Computed values

When Sc₂HfZr₄Ti (space group P4/mmm) is calculated with HSE06 hybrid DFT, the density of states within about 0.4 eV of the Fermi level is 1.131 states/eV per atom.
We ran DFT-LDA on a (001) slab of InI₂ (about 11 Å thick, with Cl for the outermost I) and found that its ionization potential is 6.2 eV.
We ran r2SCAN meta-GGA on the (1 0 0) Sc₂Se₂Te surface (space group Immm) (7.8 Å film) and found that its ionization potential is 5.1 eV.
When the (112̄0) Au₄In₂Sb surface (space group R3̄m) (5.4 Å film) is calculated with r2SCAN meta-GGA, the surface energy is 0.6 J/m².
We ran HSE06 hybrid DFT on Cu2RhSe4 (space group P2/m) and found that its density of states within about 0.4 eV of the Fermi level is 0.313 states/eV per atom.
We ran SOGGA on the (1 0 0) HfNiGe₂ surface (space group P4/nmm) (3.8 Å film) and found that its work function is 4.5 eV.
When MnCo₅Zn₂ (space group I4/mmm) is calculated with r2SCAN meta-GGA, the energy of formation is 0.0 eV per atom.
When AcLaTl₂Te₄ (space group P2/m) is calculated with DFT (PBEsol), the volume is 37 Å³ per atom.
We ran PET-OMat-S (machine-learned potential) on LaNbMnGe₂ (space group I4̄m2) and found that its energy of formation is -0.5 eV per atom.
When the (3 1 1) fluorite-type PtAl₂ surface (3.6 Å film) is calculated with r2SCAN meta-GGA, the surface energy is 1.8 J/m².
We ran DFT (PBEsol) on Mg substituting for Zn in Ca3ZnMnO6 (space group R-3c) (1 in 4) (remark: not the ground state) and found that its calculated widest gap near the Fermi level is 1.592 eV and its calculated gap between filled and empty levels is 1.592 eV.
When Ga₄Al₄N₇P (space group Cm) is calculated with optB88-vdW, the calculated gap between filled and empty levels is 0.027 eV.
When the (1 1 0) Co₂Si surface (space group Pnma) (7.3 Å film) is calculated with MACE-MPA-0 (machine-learned potential), the surface energy is 2.5 J/m².
When Mg₄Pt₅Al (space group P4/mmm) is calculated with r2SCAN meta-GGA, the density of states within about 0.2 eV of the Fermi level is 0.259 states/eV per atom.
When ScZnGa₅ (space group P4/mmm) is calculated with HISS, the density of states within about 0.4 eV of the Fermi level is 0.280 states/eV per atom.
We ran DFT (PBEsol) on MgCd₂ZnS₄ (space group R3m) and found that its calculated widest gap near the Fermi level is 1.438 eV and its calculated gap between filled and empty levels is 1.438 eV.
When the (1 1 0) V₃Ru surface (space group Fm3̄m) (10.4 Å film) is calculated with mBEEF, the density of states within about 0.2 eV of the Fermi level is 0.941 states/eV per atom.
We ran DFT (PBEsol) on Sc4NS (space group C2/m) and found that its density of states within about 0.2 eV of the Fermi level is 0.579 states/eV per atom, its shear modulus (Hill average) is 44.73 GPa, its Young's modulus (Hill average) is 113.7 GPa, its Poisson's ratio (Hill average) is 0.271, its longitudinal speed of sound in a polycrystal is 6.371 km/s and its transverse speed of sound in a polycrystal is 3.573 km/s.
When the point defect Sb_V in Ta₂VO₆ (space group P4₂/mnm) (1 in 4) is calculated with DFT (PBEsol) (remark: not the ground state; doubtful: the moment doesn't fit the electron count, so bands are partly filled on this k-mesh), the calculated gap between filled and empty levels is 0.000 eV.
When IrB₃ (space group P6̄m2) is calculated with r2SCAN meta-GGA, the lattice constant a is 2.916 Å, the lattice constant c is 4.615 Å, the density is 10.98 g/cm³, the mean distance to the nearest neighbour is 1.825 Å and the shortest distance between two atoms is 1.588 Å.
We ran AM05 on Cu substituting for Au (12-fold site) in MgAu5Al (space group P4/mmm) (1 in 20) and found that its density of states within about 0.4 eV of the Fermi level is 0.297 states/eV per atom.
We ran HSE06 hybrid DFT on Ag4ZnCdSi2S4Se4 (space group P1) and found that its energy of formation is -0.5 eV per atom.
We ran r2SCAN meta-GGA on Mo₂CoNi (space group I4/mmm) and found that its density of states within about 0.2 eV of the Fermi level is 0.701 states/eV per atom, its mean Fermi velocity is 5.124 10⁵ m/s, its spin polarisation near the Fermi level is 29.19 % and its largest spin moment on one atom is 1.315 μB.
When CsCuC₂ (space group P4₂/mmc) is calculated with HSE06 hybrid DFT, the calculated widest gap near the Fermi level is 2.819 eV and the calculated gap between filled and empty levels is 2.819 eV.
We ran PBEsol+DMFT on Mn5Ga6 (space group Immm) and found that its largest lasting moment of a d shell in the paramagnet is 2.990 μB and its largest instantaneous moment of a d shell is 3.274 μB.
When Be₆CdHgS₈ (space group F4̄3m) is calculated with r2SCAN meta-GGA, the energy of formation is -0.9 eV per atom.
We ran r2SCAN meta-GGA on the point defect Sn_Zr (6-fold site) in Zr₃AlN₂ (space group P6₃/mmc) (1 in 24) (remark: doubtful: the cell's symmetry or starting geometry may have kept it from a lower structure) and found that its lattice constant a is 3.254 Å, its lattice constant c is 19.77 Å, its mean distance from the doped site to its 6 nearest neighbours is 2.471 Å and its change in volume per atom is 1.495 %.
When the neutral point defect Na_Br in Na₄BrI₃ (space group Pm3̄m) (32-atom cell, from the pure elements) is calculated with HSE06 hybrid DFT (remark: doubtful: it includes the strain energy of another functional's geometry), the defect formation energy is 4.6 eV.
When a neutral Te-on-Cd antisite (site 1 of 4) in Cd6SSe2Te3 (space group Pmm2) (24-atom cell, from the pure elements) is calculated with DFT (PBEsol), the defect formation energy is 2.4 eV.
When Hf₃RhS₆ (space group R3̄) is calculated with TM, the density of states within about 0.2 eV of the Fermi level is 0.494 states/eV per atom.
We ran WC on the (1 0 0) Ge-III surface (14.8 Å film, hydrogen-capped) and found that its electron affinity is 3.9 eV.
When the (110) surface of Zr2CoNiSb2 (space group I-42d) (4.3 Å film) is calculated with HISS, the work function is 3.9 eV.